Within DFT-r2SCAN, ZnSbP (P3m1) is found to have an average DOS within approximately ±0.2 eV of the Fermi level of 0.341 states/eV per atom and an average v$_{F}$ of 9.113 10⁵ m/s. Within AM05, In$_{5}$NSb$_{4}$ (R3m) is found to have an average DOS within approximately ±0.2 eV of the Fermi level of 0.175 states/eV per atom. V$_{6}$WFe (Amm2) (under biaxial strain of +0.5% in the (001) plane) was studied in r2SCAN+rVV10, where its average DOS within approximately ±0.2 eV of the Fermi level equals 1.038 states/eV per atom, its elastic strain energy equals 0.385 meV atom⁻¹ and its avg. in-plane stress (+ = tension) equals 1.264 GPa. ZrS (P4/nmm) (under biaxial strain of -1.5% in the (110) plane) was studied in DFT (LDA), where its average DOS within approximately ±0.2 eV of the Fermi level equals 0.687 states/eV per atom and its average v$_{F}$ equals 4.689 10⁵ m/s. TiW$_{2}$NiSi$_{4}$ (Pm) (-1.2% axial strain in the [010] direction) was studied in DFT-PBEsol, where its average DOS within approximately ±0.2 eV of the Fermi level equals 0.656 states/eV per atom, its elastic strain energy equals 0.389 meV atom⁻¹ and its uniaxial stress (tension positive) equals -0.984 GPa. Within DFT-PBEsol, NbVRu$_{3}$Si$_{2}$ (R3m) (under biaxial strain of +3% in the (0001) plane) is found to have an average DOS within approximately ±0.2 eV of the Fermi level of 0.108 states/eV per atom, an elastic strain energy of 31.73 meV atom⁻¹ and an avg. in-plane stress (+ = tension) of 11.51 GPa. PtCu$_{6}$ (R$\bar{3}$) was studied in optB88-vdW, where its average DOS within approximately ±0.2 eV of the Fermi level equals 0.296 states/eV per atom. Within DFT-PBEsol, CoRh$_{2}$Pd$_{2}$ (I4/mmm) (at the lattice parameters of CoPt$_{2}$Pd$_{2}$) is found to have an average DOS within approximately ±0.2 eV of the Fermi level of 1.722 states/eV per atom, a spin polarization near the Fermi level of 9.97 % and a largest local spin magnetic moment μ$_{spin}$ of 1.790 Bohr magnetons.